DFT results

crystal & symmetry & system & functional & lattice parameter along the a axis [Å] & c-axis length [Å] & crystal density [g/cm^3] & mean nearest-neighbor separation [Å] & minimum distance from V to its nearest neighbors [Å] & maximum distance from V to its first-shell neighbors [Å] \\
\hline
Ag$_{2}$CdVTe$_{4}$ & #121 & under uniaxial strain of -1% in the [001] direction & r²SCAN & 6.368 & 12.56 & 5.801 & 2.667 & 2.587 & 2.587 \\